Computed values

HF etching of the In-O bond of the In(OH)₂(H₂O)-OGa(OH)₂(H₂O) cluster (model of an In, Ga, Zn or Sn oxide, e.g. IGZO or ITO) in water (with 3 extra explicit water molecules and 1 M etchant, route where the new group first attaches to the metal) was studied in ωB97M-V/C-PCM//B3LYP-D4 (remark: this method missed its lab check; includes the metal's uptake of water; the metal may hold too few waters; forms with a further bridge, which can be much lower, were left out), where its free energy of the product complex with respect to the isolated reactants at 25 °C equals -81.5 kJ mol⁻¹. the cleavage of the Ga-O bond in Ga(OH)₂(H₂O)-OSi(OH)₃ (a model cluster for Ga silicate) by aqueous H₃PO₄ (with 3 extra explicit water molecules and 1 M etchant, route where the new group first attaches to the metal) was studied in ωB97M-V/SMD//B3LYP-D4 (remark: this method missed its lab check; includes the metal's uptake of water; the metal may hold too few waters; forms with a further bridge, which can be much lower, were left out), where its free energy of the product complex with respect to the isolated reactants at 25 °C equals -26.6 kJ mol⁻¹. Within ωB97M-V/C-PCM//B3LYP-D4, the OH⁻/N(CH₃)₄⁺-driven aqueous cleavage of the Si-N bond in the SiO_xN_y model cluster Si(OSiH₃)(NH₂)₂-NHSiH₃ (associative route in 1 M pre-associated etchant with 3 extra explicit solvent waters) (remark: this method missed its lab check) is found to have a free energy of the product complex with respect to the isolated reactants at 25 °C of -21.4 kJ mol⁻¹. the wet-etch step in which aqueous OH⁻ breaks the W-O bond of the WO₃ cluster model WO₂(OH)-OWO₂OH (3 additional explicit water molecules, 1 M etchant, hydrolysis) was studied in DLPNO-CCSD(T)/CBS//B3LYP-D4 plus ωB97M-V/SMD solvation (remark: this method missed its lab check; includes the metal's uptake of water; the metal may hold too few waters; forms with a further bridge, which can be much lower, were left out), where its free energy of the product complex with respect to the isolated reactants at 25 °C equals -89.1 kJ mol⁻¹.